First-principles data

tetragonal Mn$_{3}$Ag$_{2}$Al$_{5}$ (P4/mmm, no. 123)
functional: MACE-MPA-0 (machine-learned potential)
G$_{VRH}$: 42.28 GPa
isotropic Young's modulus in the Voigt–Reuss–Hill (VRH) scheme: 112.7 GPa
elastic stiffness c11: 200.7 GPa
elastic stiffness c12: 64.88 GPa
elastic stiffness c13: 91.31 GPa
elastic stiffness c33: 125.9 GPa

tetragonal Pb$_{2}$TeS (P4/mmm, no. 123), +3.6% shear strain between [110] and [001]
functional: PET-OMAD-S (machine-learned potential)
lowest q = 0 optical phonon frequency ν$_{opt}$ (minus sign if imaginary): -81.03 cm-1